First-principles data

hybrid DFT (HSE06) predicts that LiZrPtTl [F-43m, no. 216] has a calculated minimum direct band gap of 2.102 eV.

DFT (r2SCAN) gives In2GaP3 [I-4m2] (-0.75% biaxial strain in the (001) plane) a volume per atom of 23.6 A^3/atom.

PBEsol+D3 gives C3BrN [P21/m, no. 11] a volume per atom of 16.4 A^3/atom.

hybrid DFT (HSE06) gives Pb4CGe3 [P-4m2, no. 115] (+3% biaxial strain parallel to (001)) a density of states within about 0.2 eV of the Fermi energy of 0.240 states/eV per atom, a strain energy per atom of 11.16 meV atom⁻¹ and an average in-plane stress (tensile positive) of 1.931 GPa.

DFT (r2SCAN) gives AgAlO2 [I-42d] a lowest optical-branch frequency at the BZ center (negative for an imaginary mode) of 59.61 1/cm, a lattice thermal conductivity at room temperature, averaged over x, y and z of 1.996 W/(m·K), a lattice thermal conductivity perpendicular to the c axis at room temperature of 2.036 W/(m·K), a lattice thermal conductivity κL along c at room temperature of 1.917 W/(m·K) and an orientation-averaged phonon thermal conductivity at room temperature for isotopically pure material of 2.000 W/(m·K).

DFT (r2SCAN) predicts that Li2TaBiO6 [R3] (+1.5% biaxial strain in the (0001) plane, other dimensions held) has a lowest optical-branch frequency at the BZ center (negative for an imaginary mode) of 150.2 1/cm, a ⟨ε∞⟩ of 5.397, a long-wavelength refractive index n∞ averaged over polarisation directions of 2.323 and a refractive index difference ne − no of 0.077.

hybrid DFT (HSE06) gives MnHfO3 [R-3, no. 148] a volume per atom of 12.2 A^3/atom.

DFT (PBEsol) predicts that Sc3Rh3Fe2CoCd3 [Imm2, no. 44] has a heat of formation of -0.21 eV per atom.

r²SCAN+SOC gives BeHg3Te4 [P-43m, no. 215] a volume per atom of 31.5 A^3/atom.

WC predicts that Ag2CuSbTe4 [I-42m, no. 121] has a density of states within about 0.2 eV of the Fermi energy of 0.447 states/eV per atom.

TPSS gives Cs2MoF5 [P4/mmm, no. 123] (remark: not the ground state; doubtful: it includes the strain energy of another functional's geometry) a heat of formation of -2.56 eV per atom.

PBE0-1/3 gives BeZn3Te4 [R3m, no. 160] a calculated electronic band gap of 3.77 eV.